DFT results

| compound | case | method | remark | C_Q (e²qQ/h) of ¹⁷O [MHz] |
|---|---|---|---|---|
| amorphous indium zinc oxide with an atomic In:Zn ratio of 5:1 | O atom (bonded to 3 In; 3.12 Å from the defect) at an O vacancy (charge +2; the missing O was bonded to 3 In; nearest metals In at 2.3 Å, In at 2.4 Å, In at 2.4 Å, In at 3.2 Å and In at 3.5 Å) | HSE06 on r2SCAN geometries | such values missed their lab check; a learned potential made the glass | 6.42 |